Simulation summary

compound; system; theory; remark; NQCC C_Q for ²H [MHz]; electric field gradient asymmetry parameter
InGaZnO₄ quenched into the amorphous state at 270 K ps⁻¹; "H atom (neighbours Ga at 1.67 Å (which has 5 O), Zn at 1.79 Å (3 O); nearest O at 2.52 and 2.63 Å) at an O vacancy holding one H (charge +1; as H on metal; the missing O was bonded to 1 In, 1 Ga and 2 Zn; nearest metals Ga at 1.9 Å, In at 2.2 Å, Zn at 2.3 Å, Zn at 2.5 Å and Zn at 3.6 Å)"; r2SCAN; "such values missed their lab check, which had only other elements; a learned potential made the glass; includes a lasting rearrangement of the glass"; 0.074; 0.08
amorphous oxide with a metal composition of In:Ga:Zn = 2:1:1; "H atom (of a hydroxyl; nearest O at 1.060 and 1.36 Å; its O has Zn at 1.94 Å (which has 4 O), Zn at 2.10 Å (5 O), In at 2.21 Å (5 O)) at interstitial H (charge -1; as a hydroxyl; nearest metals Zn at 2.1 Å, Zn at 2.3 Å, Ga at 2.3 Å, In at 2.7 Å and In at 3.0 Å)"; r2SCAN; "such values missed their lab check, which had only other elements; a learned potential made the glass; it may ionize in a larger cell; metals trap two of the electrons, and in HSE06 such forms are almost never as stable as charge +1"; 0.095; 0.16